DFT results

H2O adsorbed on a full inhibitor layer of trimethoxy(propyl)silane (bound by Si(nPr)(OMe)3 → SiC5H13O2* + CH2O* + ½ H2; 2.0 per nm²) on bare (110) face of tungsten (1.48 nm² cell, gas at 10 Pa) was studied in transition-state theory on optB88-vdW//r2SCAN+rVV10 (remark: r2SCAN+rVV10 missed its lab check on layers' densities and losses; the reference surface relaxed to a lower form), where its log10 of the equilibrium fractional coverage by the intact molecule at 250 °C, ignoring reactions equals -10.3. Within transition-state theory on HSE06-D3(BJ)//r2SCAN+rVV10, HfCl4 adsorbed on a full inhibitor layer of aniline (bound by aniline + OH* → C6H6N* + H2O; 3.6 per nm²) on wurtzite-type CoO(0001) surface with a bridging OH coverage of 5.7 nm⁻² (model of the native oxide of Co) (1.40 nm² cell, gas at 10 Pa) (remark: not checked against measurements; with estimated vibrations) is found to have a log10 of the equilibrium fractional coverage by the intact molecule at 250 °C, ignoring reactions of 0.0. Within transition-state theory on HSE06-D3(BJ)//r2SCAN+rVV10, tetrakis(dimethylamido)hafnium adsorbed on a full inhibitor layer of butylamine (bound by BuNH2 → C4H11N*; 1.7 per nm²) on a-Si<sub>3</sub>N<sub>4</sub> surface bearing 4.3 NH<sub>2</sub> groups and 4.3 NH groups per nm² (1.16 nm² cell, gas at 10 Pa) (remark: not checked against measurements; one patch of a glass that a learned potential made; the reference layer relaxed to a lower form; the slab has a lower form; with estimated vibrations) is found to have a log10 of the equilibrium fractional coverage by the intact molecule at 250 °C, ignoring reactions of -8.7. Within transition-state theory on ωB97M-V//r2SCAN+rVV10, RuO4 adsorbed on a full inhibitor layer of butyltrihydroxysilane (bound by Si(nBu)(OH)3 → SiC4H11O3* + H*; 2.8 per nm²) on SiOCH, modeled as methylated amorphous SiO<sub>2</sub> with 2.8 Si-CH<sub>3</sub> and 1.4 OH per nm² (1.45 nm² cell, gas at 10 Pa) (remark: not checked against measurements; one patch of a glass that a learned potential made; the slab may have a lower form; with estimated vibrations) is found to have a log10 of the equilibrium fractional coverage by the intact molecule at 250 °C, ignoring reactions of -7.4.